Calculations on interstitial B in MoSi2 (I4/mmm) (most stable site, B next to 4 Si and 4 Mo, B taken from α-rhombohedral B) with r²SCAN (remark: not checked against measurements) yield an energy of solution ΔE_sol (ZPE not included) of 2.08 eV.
With r²SCAN, we obtain for B trapped at a vacancy of Mo in Mo2C (Pbcn) (B next to 1 C and 4 Mo, including the vacancy's formation, B taken from B2H6 with release of H2, removed Mo referred to the pure element) (remark: not checked against measurements) an energy of solution ΔE_sol (ZPE not included) of 2.48 eV and a solution energy E_sol including zero-point energy of 2.13 eV.
With r2SCAN on r2SCAN+rVV10 geometries, we obtain for one NO molecule in porous OSG low-k dielectric (SiCOH) with Si:CH3 = 3:2 (represented by Si27C18O45H54) (lowest-energy site in one cell, centered 3.07 Å from the nearest atom of the pristine glass, shortest contact O–H 2.78 Å) (remark: not checked against measurements; the glass is a bond-switching model; the search can miss sites where the gas takes an electron or reacts) a solution energy (relative to the free gas, negative if bound) of -0.10 eV.
Calculations on rhodium on a lattice site (Rh_Hf) in hafnium metal (P63/mmc) with PBEsol on r2SCAN geometries (remark: not checked against measurements) yield a solution energy of Rh relative to bulk Rh of -0.48 eV.
With optB86b-vdW on r2SCAN geometries, we obtain for iridium on the nickel site (Ir_Ni) in Ni2Al3 (P-3m1) (chemical potentials bounded by the elemental phases or spontaneous vacancy formation, competing compounds not considered) (remark: not checked against measurements) an Ir impurity formation energy in the Ni-rich limit, referenced to bulk Ir of -0.36 eV and an Ir impurity formation energy in the Al-rich limit, referenced to bulk Ir of -1.91 eV.
Calculations on B bound to the Ti vacancy in Ti2CN (I41/amd) (B at Ti vacancy, 1 N and 2 C neighbours, vacancy formation included, B from B2H6 releasing H2, elemental Ti reference) with RPBE on rescaled r2SCAN geometries (remark: not checked against measurements) yield an energy of solution ΔE_sol (ZPE not included) of 4.69 eV and a ZPE-corrected solution energy (ZPE from r2SCAN) of 4.39 eV.
With r2SCAN on r2SCAN+rVV10 geometries, we obtain for one N2 molecule in hydrogenated silicon-rich silicon nitride (SRN, a-SiN:H, H atomic fraction 13%) represented by Si52N56H16 (lowest-energy site in one cell, centered 2.24 Å from the nearest atom of the pristine glass, shortest contact N–H 2.14 Å) (remark: not checked against measurements; the glass is a bond-switching model; for the intact gas, which may also react with the glass) a solution energy (relative to the free gas, negative if bound) of 0.42 eV.
With RPBE on rescaled r2SCAN geometries, we obtain for He bound to the W vacancy in tungsten silicide (I4/mmm) (He adjacent to 10 Si and 4 W, E_f(vacancy) included, reference states: He gas for the solute, pure W for the removed atom) (remark: not checked against measurements; vacancy energies converge slowly with the cell's size in this crystal) an energy of solution ΔE_sol (ZPE not included) of 4.29 eV and a ZPE-corrected solution energy (ZPE from r2SCAN) of 4.40 eV.
With r²SCAN, we obtain for potassium on the silicon site (K_Si) in titanium disilicide (Cmcm) (lowest-energy inequivalent site) (remark: not checked against measurements) a heat of solution of potassium (references: bulk K and bulk Si) of 5.47 eV.
Calculations on interstitial Sb in NbC (Fm-3m) with r²SCAN (remark: not checked against measurements; it pushes an atom of C off its site) yield a solution energy of Sb relative to bulk Sb of 11.44 eV.
Calculations on palladium on the silicon site (Pd_Si) in trinickel silicide (Pm-3m) (chemical potentials bounded by the elemental phases or spontaneous vacancy formation, competing compounds not considered) with r²SCAN (remark: not checked against measurements) yield a Pd impurity formation energy in the Ni-rich limit, referenced to bulk Pd of 1.26 eV and a Pd impurity formation energy in the Si-rich limit, referenced to bulk Pd of 3.00 eV.
With RPBE on rescaled r2SCAN geometries, we obtain for S bound to the Au vacancy in gold dialuminide (Fm-3m) (S neighboring 8 Al, incl. Au vacancy formation, μ_S from S2(g), μ_Au from pure Au) (remark: not checked against measurements) an energy of solution ΔE_sol (ZPE not included) of 1.24 eV and a ZPE-corrected solution energy (ZPE from r2SCAN) of 1.24 eV.
With r²SCAN, we obtain for sodium on the tantalum site (Na_Ta) in Ta2AlC (P63/mmc) (remark: not checked against measurements) a heat of solution of sodium (references: bulk Na and bulk Ta) of 2.99 eV.
With RPBE on r2SCAN geometries, we obtain for chromium on the tantalum site (Cr_Ta) in tantalum heminitride (P-31m) (remark: not checked against measurements) a heat of solution of chromium (references: bulk Cr and bulk Ta) of 1.32 eV.
Calculations on W on Ru's site in Ru2Al3 (I4/mmm) (rich limits set by the pure elements or spontaneous vacancies, ignoring other compounds) with PBEsol on r2SCAN geometries (remark: not checked against measurements) yield a W impurity formation energy in the Ru-rich limit, referenced to bulk W of 2.33 eV and a W impurity formation energy in the Al-rich limit, referenced to bulk W of 0.65 eV.